- alpha-quartz silica, substitutional C on the O site complexed with substitutional Sn on the Si site, minimum-energy configuration at every charge state: HSE06 hybrid DFT (remark: the spin is unsure; not checked against measurements) lowest eigenvalue of the elastic dipole tensor in charge state 0 (positive for lattice expansion) -0.3 eV, second-largest principal component of the elastic dipole tensor for charge state 0 (positive if the defect expands the lattice) 4.3 eV, elastic dipole tensor, max. principal value (q = 0, > 0 for expansion) 9.6 eV